## rock-salt hafnium carbide, (111) biaxial strain, ε = +3%
PET-OMAD-S (machine-learned potential) results
remark: without LO-TO splitting
highest Γ-point phonon frequency: 385 1/cm